First-principles data

compound  symmetry  method  formation energy from the elements [eV per atom]
TiCr2Co9  R3m, no. 160  r2SCAN  0.06
BiZnF6  R-3, no. 148  r2SCAN  -2.32
SrPb2GeTe4  P2/m, no. 10  r2SCAN+rVV10  -0.70
Er2Os3Ga10  P4/mbm, no. 127  r2SCAN  -0.49
LaSc5  Cm, no. 8  r2SCAN  0.07
C16H14Cl2N4OZn  P-1, no. 2  r2SCAN+rVV10  -0.07
Sc4Hf2Sn3C3  C2/c, no. 15  r2SCAN  -0.83
CuRh2O4  Fd-3m  r2SCAN+U  -0.92
Ni2SbAs3  Pm  r2SCAN  -0.23
Ag3AuZn3  Cmmm, no. 65  r2SCAN  -0.04
Y6Mg23As  Fm-3m, no. 225  r2SCAN  -0.20
KPbRhCl6  P-31c  r2SCAN+rVV10  -1.36
Zr6Rh2N  C2/m, no. 12  r2SCAN  -0.85
Y2CoIr3Si4  P-4m2, no. 115  r2SCAN  -1.01
K2NaScF6  I4/m, no. 87  r2SCAN  -3.58
LiGdCu2F8  I422, no. 97  r2SCAN+U  -2.91
Rb3AgCr2O8  P-3m1, no. 164  r2SCAN  -1.91
La4CuAl3O12  Im-3m, no. 229  r2SCAN  -3.24
Sr4Ag2Mn3O8Se2  I4/mmm  r2SCAN  -2.19
UBr2F2  C2/m  r2SCAN+rVV10  -2.76
Ca2ZnSbN  P4/mmm, no. 123  r2SCAN  -0.89
Cs2RbAmF6  R-3m, no. 166  r2SCAN  -3.34
Y2Cr3Si4  P21/c  r2SCAN  -0.46
MnAgAu4  P4/mmm, no. 123  r2SCAN  -0.16
La5Ga3  P4/ncc  r2SCAN  -0.56
YNi2PaO6  P21/c, no. 14  r2SCAN+U  -2.70
Rb2ThRe2N6  C2/m, no. 12  r2SCAN  -0.69
ScPdSn4  I4/mcm, no. 140  r2SCAN  -0.34
Ba4Bi2S  I4/mmm, no. 139  r2SCAN+rVV10  -1.44
Sc3Hf  Imm2, no. 44  r2SCAN  0.04
Cs2AgCaCl6  P4/mmm, no. 123  r2SCAN+rVV10  -2.02
Li3InBr6  C2/c  r2SCAN+rVV10  -1.44